{"compound": "B1 MgO", "system": "nickel incorporated on the magnesium sublattice (NiMg), neutral defect with 2 unpaired electrons, concentration 1 × 10²⁰ cm⁻³", "method": "HSE06 (partly with r2SCAN force constants) + T-matrix and Boltzmann transport", "remark": "the same calculation in r2SCAN missed its lab check; leaves out scattering by the defect's spin or reorientation", "phonon thermal conductivity at 200 K [W/m·K]": 71.8, "phonon thermal conductivity at 400 K [W/m·K]": 35.1, "phonon thermal conductivity at 600 K [W/m·K]": 22.5}
{"compound": "c-BN", "system": "sulfur incorporated on the nitrogen sublattice (SN), defects of charge +1 at 1 × 10²⁰ cm⁻³, no scattering by free electrons or holes", "method": "r2SCAN + T-matrix and Boltzmann transport", "remark": "this method missed its lab check on dopants that give free carriers; the defect's scattering is probably a little low", "phonon thermal conductivity at 200 K [W/m·K]": 1040, "phonon thermal conductivity at 400 K [W/m·K]": 393, "phonon thermal conductivity at 600 K [W/m·K]": 298}
{"compound": "zinc-blende GeSi", "system": "palladium incorporated on the germanium sublattice (PdGe), ordered approximant, 1×10²⁶ neutral defects/m³", "method": "r2SCAN + T-matrix and Boltzmann transport", "remark": "this method missed its lab check; rough, as its electronic state depends on the k-points; the real, disordered material conducts heat much less well; rough, as an atom is too loosely held to be harmonic", "phonon thermal conductivity at 200 K [W/m·K]": 24.4, "phonon thermal conductivity at 400 K [W/m·K]": 19.5, "phonon thermal conductivity at 600 K [W/m·K]": 16.5}
{"compound": "alpha-Al₂O₃", "system": "iron incorporated on the aluminum sublattice (FeAl), defect conc. 1E20/cm3, q = +2, 3 unpaired e⁻, directional avg., excl. free-carrier scattering", "method": "r2SCAN + T-matrix and Boltzmann transport", "remark": "this method missed its lab check on dopants that give free carriers; the defect's scattering is probably a little low; leaves out scattering by the defect's spin or reorientation", "phonon thermal conductivity at 200 K [W/m·K]": 59.5, "phonon thermal conductivity at 400 K [W/m·K]": 24.1, "phonon thermal conductivity at 600 K [W/m·K]": 15.9}
{"compound": "Ge-I", "system": "magnesium in an interstitial position (Mgᵢ), defects of charge +2 at 1 × 10²⁰ cm⁻³, no scattering by free electrons or holes", "method": "r2SCAN + T-matrix and Boltzmann transport", "remark": "this method missed its lab check on dopants that give free carriers", "phonon thermal conductivity at 200 K [W/m·K]": 73.0, "phonon thermal conductivity at 400 K [W/m·K]": 36.7, "phonon thermal conductivity at 600 K [W/m·K]": 24.5}
{"compound": "4H-SiC", "system": "platinum incorporated on the carbon sublattice (PtC), 4H structure, k site of the C sublattice, defect charge +2, 1e20 defects per cm³, phonon-carrier scattering excluded, isotropic average", "method": "r2SCAN + T-matrix and Boltzmann transport", "remark": "this method missed its lab check on dopants that give free carriers; the defect's scattering is probably a little low", "phonon thermal conductivity at 200 K [W/m·K]": 146, "phonon thermal conductivity at 400 K [W/m·K]": 97.4, "phonon thermal conductivity at 600 K [W/m·K]": 74.8}
{"compound": "zinc-blende GaP", "space_group": "F4̄3m, no. 216", "system": "tin incorporated on the gallium sublattice (SnGa), defects of charge +1 at 1 × 10²⁰ cm⁻³, no scattering by free electrons or holes", "method": "HSE06 (partly with r2SCAN force constants) + T-matrix and Boltzmann transport", "remark": "the same calculation in r2SCAN missed its lab check on dopants that give free carriers; the defect's scattering is probably a little low", "phonon thermal conductivity at 200 K [W/m·K]": 91.1, "phonon thermal conductivity at 400 K [W/m·K]": 48.0, "phonon thermal conductivity at 600 K [W/m·K]": 33.0}
{"compound": "m-ZrO₂", "system": "zirconium vacancies, direction-averaged, q = -4, n_def = 1e20 cm⁻³, carrier-phonon scattering not included", "method": "PBEsol (partly with r2SCAN force constants) + T-matrix and Boltzmann transport", "remark": "the same calculation in r2SCAN missed its lab check on dopants that give free carriers; the defect's scattering is probably a little low; the change in the bonds probably reaches beyond the atoms calculated; the host's anharmonic force constants fit less well than usual; a lower structure may have been missed; this charge state may not be the stable one", "phonon thermal conductivity at 200 K [W/m·K]": 9.18, "phonon thermal conductivity at 400 K [W/m·K]": 5.79, "phonon thermal conductivity at 600 K [W/m·K]": 4.41}